{"formula": "gas-phase abstraction by F from Rh(N,N'-dimethylacetamidinate)(CO)₂, giving Rh(CH₃NC(CH₂)NCH₃)(CO)₂ + HF", "case": "Me-amd: N,N'-dimethylacetamidinate", "xc": "PBE0-D3(BJ) on a saddle from the learned potential OrbMol-v2", "remark": "not checked against measurements; DFT didn't confirm this saddle", "E_elec(TS) − E_elec(separated reactants) on the doublet surface [kJ mol⁻¹]": -111.9}
{"formula": "V_O defect in the interface region of a-ZrO₂ on a-SiO₂", "case": "layer: amorphous ZrO₂, distance from interface 2: 4.0 Å, bonded atoms: 3 Zr", "xc": "HSE06", "remark": "one site in one model; this method missed its lab check", "defect level (+1/0) above EV of a-ZrO₂ [eV]": 3.52, "E_CBM(a-ZrO₂) − ε(+1/0) [eV]": 1.55, "defect level (+1/0) above EV of a-SiO₂ [eV]": 4.05, "E_CBM(a-SiO₂) − ε(+1/0) [eV]": 3.43}
{"formula": "inward diffusion of O at the TiN(100) surface", "case": "weakest-bound atom of a 5.6 atoms/nm² O adlayer (4 per supercell), from its preferred adsorption site to its preferred subsurface site in the top 2.15 Å, others still adsorbed", "xc": "rev-vdW-DF2", "remark": "not checked against measurements; metastable, as a structure with a displaced host atom lies lower; a lower route may have been missed", "zero-point-exclusive overall barrier height [eV]": 2.70, "change in the energy barrier on including zero-point energy [eV]": 0, "pre-exponential factor at 300 °C [s⁻¹]": 1.8e+12}
{"formula": "Co(CO)₃* dissociation to Co(CO)₂* + CO* on CoSi₂(111)-Si", "xc": "RPBE//rev-vdW-DF2", "remark": "the barrier may be far too high, as the top wasn't joined to the reactant; no saddle, as the path falls straight to the products", "barrier along the proposed path, relative to the adsorbed reactant [eV]": 0.52}
{"formula": "Al8SbAs7", "sg": "F-43m", "case": "Ni on Al's site, an ordered alloy, on the 16e site with 3 As + 1 Sb neighbours at a mean 2.49 Å", "xc": "r2SCAN with HSE06 band edges", "remark": "this method missed its lab check", "highest stable defect charge state [e]": 1, "lowest stable charge state [e]": -1}
{"formula": "amorphous In-Ga-Zn oxide (In:Ga:Zn = 10:1:1)", "case": "O atom (bonded to 3 In; 3.62 Å from the defect) at interstitial H (charge -1; as a hydroxyl; nearest metals In at 2.5 Å, In at 2.7 Å, In at 2.8 Å, Ga at 2.8 Å and Ga at 2.9 Å)", "xc": "HSE06 on r2SCAN geometries", "remark": "such values missed their lab check; a learned potential made the glass; it may ionize in a larger cell; metals trap two of the electrons, and in HSE06 such forms are almost never as stable as charge +1", "¹⁷O quadrupole coupling C_Q (eQV_zz/h) [MHz]": 6.06}
{"formula": "2H-molybdenum(IV) sulfide", "case": "Coᵢ", "xc": "DD-RSH-CAM", "remark": "a lower state may be missing; a charge may not be stable; this method missed its lab check", "lowest stable charge state [e]": -1}
{"formula": "reaction Rh(acac)(cod)(g) + 67/2 O3(g) → Rh(s) + 13 CO2(g) + 67/2 O2(g) + 19/2 H2O(g)", "case": "acac: acetylacetonate, cod: 1,5-cyclooctadiene", "xc": "r2SCAN+rVV10//rev-vdW-DF2", "remark": "this method missed its lab check, putting depositions too far uphill", "ΔE_rxn (electronic) [eV]": -128.61, "reaction free energy at 200 °C with each gas at 1 bar [eV]": -143.23, "reaction free energy at 300 °C with each gas at 1 bar [eV]": -146.38, "reaction free energy at 400 °C with each gas at 1 bar [eV]": -149.45}
{"formula": "GaAl3P4", "sg": "P-43m", "case": "Sc on Al's site, an ordered alloy, in the growth that favours it most, with chemical potentials relative to the elements of -3.39 eV for Sc and -1.49 eV for Al", "xc": "r2SCAN with HSE06 band edges", "remark": "not checked against measurements", "formation energy at the VBM for charge state 0 [eV]": 1.69, "formation energy at the VBM for charge state -1 [eV]": 4.31, "formation energy (EF = Eg/2) [eV]": 1.69}
{"formula": "hydroxylated monoclinic-phase HfO₂(1̄11) at 2.3 terminal plus 2.3 bridging OH per nm²", "case": "reaction OH* + EtOH → OEt* + H2O (surface group's replacement), slab area 1.31 nm² per cell", "xc": "HSE06-D3(BJ)//r2SCAN+rVV10", "remark": "the saddle covers only part of the step", "computed E_LUMO − E_HOMO of the thin slab in the TS configuration (surface states counted) [eV]": 5.46}
{"formula": "cubic SrTiO3 (Pm-3m) with Hf on 6.25% of the Ti sites (1.0×10²¹ cm⁻³)", "case": "periodic array of neutral dopants, at the undoped r2SCAN lattice, no spin-orbit coupling", "xc": "TASK on r2SCAN geometries", "remark": "the same calculation in HSE06 missed its lab check; forms that distort the whole host were lower", "computed Eg(doped) − Eg(undoped), taken between host-like band edges [eV]": 0.065}
{"formula": "dangling bond of As3≡Ga• type near the GaAs(110)/HfO₂ interface", "case": "1.0 Å into the GaAs from interface 2, the lower (110) face of GaAs against HfO2, total charge 0, reaction: Ga• + HCl → Ga-Cl + H", "xc": "HSE06 + transition-state theory with a kT/h prefactor", "remark": "one path at one site in one model; the released atom ends up bonded, not free; an end point may not be fully relaxed; not checked against measurements", "base-10 logarithm of the zero-point-corrected forward rate in s⁻¹ at 125 °C": 9.9, "base-10 logarithm of the zero-point-corrected forward rate in s⁻¹ at 400 °C": 11.3, "log10 of the ZPE-corrected reverse rate constant in s⁻¹ at 125 °C": -3.0, "log10 of the ZPE-corrected reverse rate constant in s⁻¹ at 400 °C": 3.7}
{"formula": "GaP (F-43m) at 6.25% Si occupancy of the Ga site (1.5×10²¹ Si atoms per cm³)", "case": "periodically repeated neutral dopants, lattice constants fixed at the undoped r2SCAN values, no SOC", "xc": "LAK on r2SCAN geometries", "remark": "not checked against measurements; the sampled k-points may miss some valleys", "penetration of the Fermi level into the conduction band of the impurity-free host with as many electrons in a uniform positive background [eV]": 0.306}
{"formula": "elementary step CHC* → CH* + C* over Ir(111) in the presence of 5.8 preadsorbed N* per nm²", "case": "cell cross-section 1.03 nm^2", "xc": "harmonic transition-state theory on RPBE//rev-vdW-DF2", "log10 of the backward rate constant in site⁻¹ s⁻¹ at 300 °C and unit coverages": 2.6}
{"formula": "a rearranged form of bare β-Si3N4(0001), after adsorbing 1.3 HF per nm²", "case": "1.50 nm² cell", "xc": "r2SCAN+rVV10", "avg. Bader partial charge, added F on 1 Si [e]": -0.87, "mean length of the F-Si bonds formed by added F with Si coordination number 1 [Å]": 1.584}
{"formula": "aqueous conversion of [Ce(C5H8NO2)(H2O)7]²⁺ (tricapped trigonal prismatic, doublet, ligand bound by 1 amine N and 1 carboxyl O) to [Ce(C5H8NO2)(H2O)8]²⁺ (capped square antiprismatic, doublet, ligand bound by 1 carboxyl O)", "case": "balanced by liquid water; ligand, in any protonation state: L-prolinate", "xc": "ωB97M-V/SMD//B3LYP-D4 with no outer waters", "remark": "not checked against measurements", "standard Gibbs free energy change at 25 °C [kJ mol⁻¹]": 9.7}
{"formula": "OH- and H-passivated Ge(100)-2×1 (one of each per dimer, OH lining one side of the row and H the other)", "case": "Cl atom (in Cl3Hf; bonded to Hf; one of 3 alike) of reacted HfCl4 (split into Cl3HHfO (with OH from the slab, on O) and Cl (on Ge)), θ = 0.78 nm⁻²", "xc": "PBEsol ΔSCF on r2SCAN+rVV10 geometries", "remark": "its lab check passed, but had no case like this; other products may be lower", "Cl 2p3/2 core ionization energy (relative to the vacuum level of the surface with no adsorbate, calibrated using one experimental peak) [eV]": 203.68}
{"formula": "gaseous COS", "case": "name: carbonyl sulfide", "xc": "binary-encounter-Bethe (BEB) theory on G0W0 levels//ωB97X-D3(BJ)", "remark": "not checked against measurements", "total ionization cross section at an incident electron energy of 12 eV [Å²]": 0.147, "total ionization cross section at an incident electron energy of 15 eV [Å²]": 0.772, "total ionization cross section at an incident electron energy of 20 eV [Å²]": 2.01, "total ionization cross section at an incident electron energy of 30 eV [Å²]": 4.02, "total ionization cross section at an incident electron energy of 50 eV [Å²]": 5.75, "total ionization cross section at an incident electron energy of 70 eV [Å²]": 6.18}
{"formula": "amorphous InGaZnO₄ slab bearing 6.9 OH per square nanometer of surface", "case": "loss peak (mostly the O-H stretch of OH bonded to Ga and In) in the infrared difference spectrum (after less before, reacting groups only, field normal to the surface, 20 cm-1 line width) of the step O-H* + O-HfCl3* → (O)2HfCl2* + HCl (earlier: HfCl4 binds at O-H and loses Cl as HCl), supercell cross-section 1.2 nm²", "xc": "r2SCAN+rVV10", "remark": "such values missed their lab check in r2SCAN+rVV10; one small patch, and a learned potential made the glass; the product may have lower forms", "harmonic frequency ω [1/cm]": 3781}
{"formula": "Al₃Hf", "sg": "I4/mmm, #139", "case": "unsupported (001) film with a thickness of 0.66 nm, made, D0₂₂ structure, 3 atomic layers, Al-terminated on both faces, 300 K, current along [010]", "xc": "RPBE on rescaled r2SCAN geometries", "remark": "not checked against measurements", "G_ball/W [G₀/nm]": 4.67, "area-specific ballistic conductance G_bal/A [×10¹⁵ S/m²]": 0.538, "(G_bal/A)/(G_bal/A)_bulk": 1.06, "σ/σ_bulk (same constant τ)": 0.885}
{"formula": "isolated Bi atom on F–Si(111) with one F bonded to every outermost Si atom", "xc": "rev-vdW-DF2", "remark": "the same calculation in r2SCAN+rVV10 missed its lab check on barriers; the adatom is metastable, as it's lower once it enters or rearranges the surface; an idealized termination", "activation energy for adatom hopping along the easiest direction [eV]": 0.013}
{"formula": "Si0.5Ge0.5(100)-(2×1), with one H on each dimer atom", "case": "Si atom (in Cl5Si2; bonded to 2 Cl and Si, and to Si of the surface) of the adsorbed product of the step Si-H* + Si2Cl6 → Si-Si(SiCl3)Cl2* + HCl (SiCl3 = trichlorosilyl), coverage 0.82 per nm²", "xc": "HSE06 ΔSCF on r2SCAN+rVV10 geometries", "remark": "not checked against measurements; one random arrangement of the alloy; the product may have lower forms", "Si 2p3/2 binding energy shift relative to Si bonded to 3 Cl and Si in gas-phase Si₂Cl₆ [eV]": -2.95}
{"formula": "clean β-Ga₂O₃(010) surface", "case": "Cl atom (bonded to 2 Ga of the surface) of reacted HfCl4 (split into Cl3Hf (on Ga and O) and Cl (on Ga)), θ = 0.73 nm⁻²", "xc": "r2SCAN ΔSCF on r2SCAN+rVV10 geometries", "remark": "its lab check passed, but had no case like this; the surface is metastable, as it has a lower form; other products may be lower", "Cl 2p3/2 core ionization energy (relative to the vacuum level of the surface with no adsorbate, calibrated using one experimental peak) [eV]": 205.65}
{"formula": "aqueous conversion of [Zr(C3H3O4)(OH)(H2O)4]²⁺ (pentagonal bipyramidal, singlet, ligand bound by 2 carboxyl O, protonated at carboxyl O) to [Zr(C3H3O4)(OH)(H2O)5]²⁺ (dodecahedral, singlet, ligand bound by 2 carboxyl O, protonated at carboxyl O)", "case": "balanced by liquid water; ligand, in any protonation state: malonate", "xc": "r2SCAN-D4/SMD//B3LYP-D4 with no outer waters", "remark": "not checked against measurements", "standard Gibbs free energy change at 25 °C [kJ mol⁻¹]": 2.1}
{"formula": "wurtzite GaN", "sg": "P63mc", "case": "As on N's site next to F on N's site, charge +1, spin 1/2, about C1 symmetry, nucleus: As with 4 Ga at 2.27 to 2.31 Å, part of the defect, 2.28 Å from the atom with the most spin", "xc": "r2SCAN on HSE06 geometries", "remark": "this charge is never the stable one; the isotropic part lacks core polarization; in a test radical the isotropic part was over 25% off the all-electron value", "Fermi contact hyperfine constant of ⁷⁵As [MHz]": 27.3, "axial component T of the As-75 hyperfine tensor (A∥ = a_iso + 2T) [MHz]": 10.6}
{"formula": "Ge-doped InN (P63mc, 6.25% of In sites substituted, 2.0×10²¹ cm⁻³)", "case": "periodically repeated neutral dopants, lattice constants fixed at the undoped r2SCAN values, no SOC", "xc": "LAK on r2SCAN geometries", "remark": "the same calculation in HSE06 missed its lab check", "optical effective mass along the c axis (undoped host, rigid bands, same electron concentration) [m_e]": 0.532, "optical effective mass normal to c of the undoped host at the same electron density in the rigid-band approximation [m_e]": 0.569}
{"formula": "Ni(111) with an adatom", "case": "reaction NiCl2* + TMEDA(g) → NiCl2(TMEDA)* (TMEDA = tetramethylethylenediamine) at the added Ni atom (originally bonded to 3 Ni), 1.30 nm² cell", "xc": "RPBE//r2SCAN+rVV10", "remark": "not checked against measurements; a state may be metastable", "reaction energy for uptake of the ligand [eV]": 0.45}
{"formula": "amorphous In-Ga-Zn-O (In:Ga:Zn = 1:3:6)", "case": "Zn atom (bonded to 4 O; 2.28 Å from the defect) at interstitial H (charge +1; as a hydroxyl; nearest metals Zn at 2.3 Å, Zn at 2.4 Å, Zn at 2.5 Å, Ga at 2.8 Å and Zn at 2.8 Å)", "xc": "HSE06 on r2SCAN geometries", "remark": "such values missed their lab check; a learned potential made the glass", "⁶⁷Zn quadrupole coupling C_Q (eQV_zz/h) [MHz]": 37.4}
{"formula": "wurtzite aluminum nitride", "sg": "P6₃mc, #186", "case": "(Zn_Al + Mg_Al) complex, charge 0, spin 1, about Cs symmetry, nucleus: Al with 4 N at 1.88 to 1.89 Å, 1.88 Å from the atom with the most spin, mean of 2 alike", "xc": "PBEsol on HSE06 geometries", "remark": "the isotropic part lacks core polarization", "isotropic hyperfine parameter a for ²⁷Al [MHz]": -9.52, "²⁷Al dipolar hyperfine coupling b (A∥ = a_iso + 2b) [MHz]": 0.73}
{"formula": "splitting of surface-bound CH₂OH into surface-bound CHOH and one hydrogen adatom on the silicon/titanium-terminated (131) face of C54 TiSi₂ (a-axis shortest, c-axis longest)", "xc": "RPBE//rev-vdW-DF2", "transition-state energy relative to the adsorbed reactant [eV]": 1.06}
{"formula": "amorphous In-Ga-Zn oxide (In:Ga:Zn = 2:3:1)", "case": "In atom (bonded to 6 O; 2.92 Å from the defect) at interstitial H (charge +1; as a hydroxyl; nearest metals Ga at 2.3 Å, In at 2.6 Å, In at 2.7 Å, In at 2.9 Å and In at 2.9 Å)", "xc": "r2SCAN", "remark": "such values missed their lab check, which had only other elements; a learned potential made the glass", "nuclear quadrupole interaction constant C_Q(¹¹⁵In) [MHz]": -207, "electric field gradient asymmetry parameter": 0.48}
{"formula": "amorphous In-Ga-Zn-O (In:Ga:Zn = 1:3:2)", "case": "O atom (bonded to 1 In and 2 Ga; 2.71 Å from the defect) at an O vacancy (charge 0; the missing O was bonded to 2 In, 1 Ga and 1 Zn; nearest metals In at 1.8 Å, Zn at 1.9 Å, In at 2.3 Å, Zn at 3.2 Å and Ga at 3.2 Å)", "xc": "LAK on r2SCAN geometries", "remark": "such values missed their lab check; a learned potential made the glass; includes a lasting rearrangement of the glass", "¹⁷O quadrupole coupling C_Q (eQV_zz/h) [MHz]": 4.23}